{"formula": "Mg₄Au₅Cu", "sg": "P4/mmm", "case": "point defect Mn_Mg (14-fold site), 25% Mn", "xc": "r²SCAN", "mean distance from the doped site to its 14 nearest neighbours [Å]": 2.945, "change in volume per atom [%]": -1.050}